With r²SCAN+D4, we obtain for Zn2GaSbN4 (I-4) a net magnetic moment of 0.0 μB/atom.
Calculations on pyrite-type MgTe2 with r2SCAN yield a net magnetic moment of 0.0 μB/atom.
Calculations on orthorhombic B2H6 (Cmce, no. 64) with r²SCAN+D4 yield a net magnetic moment of 0.0 μB/atom.
With PBE, we obtain for tetragonal Li2EuTe2 (I4/mmm, no. 139) a net magnetic moment of 1.4 μB/atom.
Calculations on tetragonal SrCe4O9 (I-4, no. 82) with r2SCAN yield a net magnetic moment of 0.0 μB/atom.
Calculations on MgGeTeO6 (P312) with PBE yield a net magnetic moment of 0.0 μB/atom.
Calculations on MnFe3Co (P4/mmm) with r2SCAN (remark: the magnetic order is undecided) yield a net magnetic moment of 2.3 μB/atom.
With r²SCANh, we obtain for monoclinic LiInMo2O8 (C2/c, no. 15) a net magnetic moment of 0.0 μB/atom.